| compound | symmetry | theory | result |
|---|---|---|---|
| FeMo2Se4 | P-1 | DFT (r2SCAN) | elastic constant (C11) 129 GPa; elastic constant (C12) 11.7 GPa; elastic constant (C13) 8.5 GPa; elastic constant (C22) 131 GPa; elastic constant (C23) 8.6 GPa; elastic constant (C33) 139 GPa |
| Sr2Ca2P2O | I4/mmm | DFT (r2SCAN) | field gradient Vzz (Sr) -2.83 ×10²¹ V/m²; field gradient's asymmetry (Sr) 0.00; quadrupole coupling size (Sr) 20.9 MHz; highest NQR line (Sr) 3.48 MHz; field gradient Vzz (Ca) -5.94 ×10²¹ V/m²; field gradient's asymmetry (Ca) 0.03 |
| Sc5Pt4Ge6 | Immm | DFT (r2SCAN) | states at the Fermi level 0.27 per eV per atom |
| BaRhO2 | Cmcm | DFT (r2SCAN) | electrons per atom (filled shells, Ba 5p) 5.9; band centre from the Fermi level (filled shells, Ba 5p) -12.59 eV; electrons per atom (filled shells, Rh 4d) 7.6; band centre from the Fermi level (filled shells, Rh 4d) -2.60 eV; electrons per atom (filled shells, O 2p) 5.0; band centre from the Fermi level (filled shells, O 2p) -4.04 eV |
| Hf2Pt2InSb | I-42d | r²SCAN shifted to the HSE06 gap | refractive index at long wavelengths 3.90; electronic permittivity 15.2; refractive index at 589 nm 5.22; birefringence at long wavelengths 0.019; birefringence at 589 nm 0.203; onset of direct absorption at 1 per μm 1.58 eV |
| Cd2PtPuO6 | C2/m | r²SCAN+U | mean Bader basin volume (Cd) 15.6 Å³; mean Bader basin volume (Pt) 19.9 Å³; mean Bader basin volume (Pu) 15.1 Å³; mean Bader basin volume (O) 13.0 Å³ |
| Cu2AlGeTe4 | I-42m | r²SCAN+rVV10 | nearest neighbours (Cu–Te) 2.56 Å; nearest neighbours (Al–Te) 2.63 Å; nearest neighbours (Ge–Te) 2.77 Å |
| Pt2Sb | C2/m | DFT (r2SCAN) | mean Bader charge (Pt) -0.45 e; mean Bader charge (Sb) 0.90 e |